Simulation summary

According to RPBE//r2SCAN+rVV10, a neutral N atom on Si's site in clean Si(001)-2×1, strained by +1.5% in its plane (2.44 nm² cell) (remark: r2SCAN+rVV10 missed its lab check; includes a rearrangement of the surface) has a surface-layer segregation energy, referenced to the ninth layer, negative if favourable of -2.24 eV, a ΔE_seg (L9 → L3, trough site between dimer rows), <0 favourable of 0.21 eV, a segregation energy to the 3rd atomic layer from the 9th, under a dimer row (negative = energetically favored) of -1.38 eV, an E(layer 4, between dimer rows) − E(layer 9) of 0.01 eV, an E_seg, 9th → 4th layer, under a dimer row (negative if favorable) of -1.63 eV and a segregation energy from the ninth to the sixth atomic layer, negative if favourable of -0.01 eV.